{"formula": "BaCo3Mn4O12", "sg": "Im-3", "xc": "r2SCAN", "magnetization M [Bohr magnetons per atom]": 1.05}